{"compound": "adsorbate-free Si(001)-(2x1)", "system": "band of the Ge-H stretch of GeH bonded to Ge and two Si (one mode per cell) at the reacting site after the step PH3(g) → PH2* + H* (at the two atoms of one dimer (bare Ge and bare Ge)), slab model with a cell area of 2.4 nm²", "method": "r2SCAN+rVV10", "remark": "the product may have lower forms", "harmonic vibrational frequency [1/cm]": 2082, "anharmonicity-corrected wavenumber (Morse model) [1/cm]": 2002, "ω_harm (D in place of H) [1/cm]": 1482}
{"compound": "a-SiO2 (4.1 OH/nm²)", "system": "loss peak (mostly the antisymmetric deformation of CH3 bonded to N; the lower in wavenumber of 2 such) in the infrared difference spectrum (after less before, reacting groups only, field normal to the surface, 20 cm-1 line width) of the step O-H* + O-Hf(C5H5)(NMe2)2* → (O)2Hf(C5H5)(NMe2)* + HNMe2 (earlier: HfCp(NMe2)3 binds at O-H and loses NMe2 as HNMe2), slab model with a cell area of 1.5 nm²", "method": "r2SCAN+rVV10", "remark": "such values missed their lab check in r2SCAN+rVV10; one small patch, and a learned potential made the glass; the product may have lower forms", "harmonic vibrational frequency [1/cm]": 1444}
{"compound": "β-Si3N4(0001) with 6.0 NH2/nm² and 6.0 NH/nm²", "system": "band of the scissor of NH2 bonded to Hf and Si (the higher in wavenumber of 2 such; one mode per cell) at the reacting site after the step N-H* + Hf(OMe)4 → N-Hf(OMe)3* + MeOH, slab model with a cell area of 1.5 nm²", "method": "GGA-PBEsol", "remark": "such values missed their lab check in r2SCAN+rVV10; the product may have lower forms", "harmonic vibrational frequency [1/cm]": 1521}
{"compound": "hydroxylated monoclinic HfO2(-111) with terminal and bridging OH densities of 2.3 and 2.3 nm⁻² respectively", "system": "band of the bend of OH bonded to Hf (one mode per cell) at the reacting site before the step O-H* + MoO2Cl2 → O-MoO2Cl* + HCl, slab model with a cell area of 1.3 nm²", "method": "r2SCAN+rVV10", "remark": "such values missed their lab check in r2SCAN+rVV10", "harmonic vibrational frequency [1/cm]": 693}